Simulation summary

We ran r2SCAN+rVV10 on a surface Ru atom (bonded to 9 Ru, and to Cl of the adsorbate; level with the adsorbate-free surface's top heavy atom; one of 6 alike) beside the adsorbed product of the step MoO2Cl* → MoO2* + Cl* (earlier: MoO2Cl2 dissociates at its bond to Cl) on bare Ru(0001) (coverage 0.99 per nm²) (remark: the product may have lower forms) and found that its minimum bond distance r_min(Ru–Ru) is 2.59 Å, its longest Ru–Ru bond length is 2.72 Å and its Ru–Cl bond length to the adsorbate is 2.46 Å.